DFT results

With r2SCAN+rVV10 with HSE06 band edges, we obtain for cubic Ge (100) on a cubic CsH (100) substrate a valence offset (film less substrate) of 1.95 eV and a conduction offset (film less substrate) of -0.60 eV.

Calculations on the β-(Al<sub>x</sub>Ga<sub>1−x</sub>)<sub>2</sub>O<sub>3</sub> (x = 0.375)–β-Al<sub>1.25</sub>In<sub>0.25</sub>Ga<sub>0.5</sub>O<sub>3</sub> heterointerface, pseudomorphic on β-Al<sub>1.25</sub>In<sub>0.25</sub>Ga<sub>0.5</sub>O<sub>3</sub>(001) with a dielectric-dependent hybrid + spin-orbit coupling yield an electron barrier from the first layer into the second of -0.014 eV, a theoretical first layer's gap of 5.865 eV and a theoretical second layer's gap of 5.997 eV.